Simulation summary

Ru2Co3 (Immm), (001) surface, 12.6 Å film; HISS (remark: doubtful: it includes the strain energy of another functional's geometry); surface energy per unit area: 2.00 J/m^2
Mg6VCrO8 (No. 123), neutral O-site vacancy (v_O) (next to 2 Cr and 4 Mg), 32-atom cell; hybrid DFT (HSE06); density of electronic states g(E) within roughly 0.4 eV on either side of the Fermi level: 0.007 states/eV per atom; net magnetic moment of the simulation cell (spin only): 2 μB; largest on-site spin moment: 3.326 μB